Computed values

crystal & symmetry & system & theory & remark & substitution energy E$_{sub}$ [eV] \\
\hline
Ir$_{3}$VCa$_{2}$ & #194 & Mo$_{V}$ defect, 1 in 6 & r2SCAN+SOC & - & 0.53 \\
LaHfNO2 & I212121 & C substituting for N, 1 in 6 & r2SCAN+D3(BJ)-ATM & doubtful: it includes the strain energy of another functional's geometry & 4.44 \\
pyrochlore lanthanum stannate & - & Ti$_{La}$ defect, 1 in 8 & DFT (r2SCAN) & doubtful & 2.74 \\
AlPtCa & #129 & Na$_{Ca}$ defect, 1 in 8 & DFT-PBEsol & - & 1.15 \\
VMo$_{2}$ZrS$_{8}$ & #25 & As$_{S}$ defect (next to 2 Mo and 1 V), 1 in 16 & DFT (LDA) & doubtful: it includes the strain energy of another functional's geometry & 1.85 \\
IrMn$_{2}$N & #187 & Zn$_{Mn}$ defect, 1 in 18 & r2SCAN+rVV10 & doubtful: it includes the strain energy of another functional's geometry & -2.02 \\
Al$_{2}$GaIn$_{3}$Sb$_{6}$ & #25 & Ge$_{Sb}$ defect (site 3 of 4), 1 in 24 & r2SCAN+D3(BJ) & doubtful & 0.79 \\
NbLaBa$_{2}$O$_{6}$ & #12 & P$_{O}$ defect (5-fold site), 1 in 24 & SOGGA & doubtful: it includes the strain energy of another functional's geometry & 6.64 \\
Pt$_{2}$Si$_{3}$ & #194 & Ge$_{Pt}$ defect, 1 in 12 & DFT (r2SCAN) & doubtful & 2.75 \\
akimotoite (magnesium metasilicate) & #148 & Cd$_{Si}$ defect, 1 in 8 & hybrid DFT (HSE06) & - & 10.56 \\
Pd2AuIn & P4/mmm & Zn substituting for Au, 1 in 8 & DFT-PBEsol & - & -0.30 \\
ordered Hf$_{0.5}$Ti$_{0.5}$Te$_{2}$ & #10 & Ta$_{Hf}$ defect, 1 in 4 & optB88-vdW & - & 1.84 \\
C15 Rh$_{2}$La & - & Ni$_{Rh}$ defect, 1 in 16 & optPBE-vdW & doubtful: it includes the strain energy of another functional's geometry & 0.32 \\
Pt$_{3}$Rb$_{2}$Se$_{4}$ & #69 & Ba$_{Rb}$ defect, 1 in 8 & PET-MAD-S 1.6 (machine-learned potential) & - & -1.22 \\
Ti$_{2}$ScSr$_{3}$O$_{9}$ & #164 & Zr$_{Sr}$ defect (site 2 of 2), 1 in 6 & hybrid DFT (HSE06) & - & -3.93 \\
Ru$_{2}$HfGe & #225 & Al$_{Ge}$ defect, 1 in 8 & PET-MAD-S 1.6 (machine-learned potential) & - & -0.92 \\